Calculated properties

## La2Co3RuGe4 [P-4m2]
PBEsol+DMFT results
calculated bandgap energy: 0.00 eV

## Hf2S [P63/mmc], -2.4% uniaxial strain along [1-100], other dimensions held
WC results
calculated bandgap energy: 0.00 eV

## ramsdellite titanium dioxide, (100) biaxial strain, ε = -1%
HSE06 results
calculated bandgap energy: 4.18 eV
measured: unstrained TiO2 (anatase, I41/amd): band gap 3.2 eV

## Ag4SnSiS2Te4 [Cm, #8], +2.4% strain applied along the [010] axis
HSE06 results
calculated bandgap energy: 0.85 eV

## ZrTi3Se8 [R-3m]
TASK results
remark: doubtful: so small a gap may close between the k-points
calculated bandgap energy: 0.05 eV

## Ag2CuPS4 [Ama2, #40]
HSE06 results
calculated bandgap energy: 2.38 eV

## YCuS2 [C2/m, #12], keeping the YCuSe2 lattice
HSE12s results
calculated bandgap energy: 3.01 eV

## Ba2ZnF6 [I4/mmm, #139], (110) biaxial strain, ε = -3%
DD-RSH-CAM results
calculated bandgap energy: 10.83 eV

## Hf5S2Se6Te2 [P3m1, #156], +2.4% biaxial strain in (0001), no Poisson relaxation
HSE06+D3(BJ) results
calculated bandgap energy: 0.31 eV

## wolframite-type manganese molybdate
HSE06 results
remark: not the ground state
calculated bandgap energy: 1.68 eV

## Be2SnGePAs3 [P1, #1]
r2SCAN results
calculated bandgap energy: 0.95 eV

## MgYRh2Si2 [P-3m1, #164]
HSE06 results
calculated bandgap energy: 0.00 eV

## HfZr4Ag [P4/mmm, #123]
rMS-RPBEl results
calculated bandgap energy: 0.00 eV

## C8H7BrO2 [P-1, #2], P = 8 GPa
DSH results
calculated bandgap energy: 3.87 eV

## TaMnPd6 [P4/mmm], at 15 GPa
LDA results
calculated bandgap energy: 0.00 eV

## LiBa2PtO6 [P4/mmm, #123]
v2-sregTM results
calculated bandgap energy: 0.00 eV